α-cristobalite SiO2(101) with 4.9 single silanols per nm², etch step (*NH)(*O)2SiF + H2O(g) → (*O)2SiF(OH)···*NH2 (H2O adding across the Si-N back bond; NH in place of one of the site's O neighbours), 1.63 nm² cell; transition-state theory on RPBE//r2SCAN+rVV10 (remark: r2SCAN+rVV10 missed its lab check on barriers); log10 of the rate of crossing the barrier in s⁻¹ (from the gas at 1 Torr, per free site, 25 °C) -18.9; log10 of the rate of crossing the barrier in s⁻¹ (from the gas at 1 Torr, per free site, 250 °C) -10.1; log10 of the rate of crossing the barrier in s⁻¹ (from the gas at 1 Torr, per free site, 600 °C) -5.2; log10 of the rate constant of crossing the barrier in s⁻¹ (from the adsorbed state, 25 °C) -12.9; log10 of the rate constant of crossing the barrier in s⁻¹ (from the adsorbed state, 250 °C) -2.3; log10 of the rate constant of crossing the barrier in s⁻¹ (from the adsorbed state, 600 °C) 3.3